1. ZrNiSi in Pnma, point defect P_i[0], 24-atom cell, from the pure elements: DFT-PBEsol formation energy 1.2 eV
2. Sc3Ir2In3 in P-62m, point defect V_In[0], 24-atom cell, from the pure elements: MS-PBEl (remark: doubtful: it includes the strain energy of another functional's geometry) formation energy 1.9 eV
3. BaLaNO in Pmc21, point defect V_N[0], 32-atom cell, from the pure elements: r2SCAN+D4 (remark: doubtful: it includes the strain energy of another functional's geometry) formation energy 2.9 eV
4. Mg5Ag4Zn in P4/mmm, point defect V_Zn[0], 40-atom cell, from the pure elements: DFT-PBEsol (remark: doubtful) formation energy 0.4 eV
5. MnCoGe in P31m, point defect V_Ge[0] (next to 6 Co and 3 Mn), 27-atom cell, from the pure elements: DFT-HSE06 (remark: doubtful: it includes the strain energy of another functional's geometry) formation energy 1.2 eV
6. Ti3CoAl8 in P2/m, point defect Co_Ti[0] (next to 10 Al and 2 Co), 24-atom cell, from the pure elements: DFT-PBEsol formation energy 1.1 eV
7. InGaPAs in R3m, point defect V_Ga[0] (site 4 of 4), 48-atom cell, from the pure elements: PET-OMat-S (machine-learned potential) formation energy 3.3 eV
8. SrPtAl2 in R-3m, point defect B_i[0], 32-atom cell, from the pure elements: DFT-r2SCAN formation energy 0.6 eV
9. RuCu2O5 in C2/m, neutral Cu-on-Ru antisite, 32-atom cell, from the pure elements: r2SCAN+SOC (remark: doubtful: it includes the strain energy of another functional's geometry) formation energy 3.4 eV
10. Sr4N2HBr in R-3m, point defect V_Sr[0] (3-fold site), 32-atom cell, from the pure elements: BLYP+D3 (remark: doubtful: it includes the strain energy of another functional's geometry) formation energy 4.8 eV
11. RbAg3Te2 in P-3m1, neutral Ag vacancy, 36-atom cell, from the pure elements: DFT (LDA) (remark: doubtful: it includes the strain energy of another functional's geometry) formation energy 1.1 eV
12. Ca5Sn3H in Fmmm, point defect V_H[0], 36-atom cell, from the pure elements: r2SCAN+SOC (remark: doubtful: it includes the strain energy of another functional's geometry) formation energy 0.9 eV